Calculations on GaAlIn2PAs3 (Pmm2, orthorhombic) with AM05 yield an energy of mixing from GaAl3PAs3 and GaIn3PAs3 in the Pmm2 structure of 9.090 meV/atom.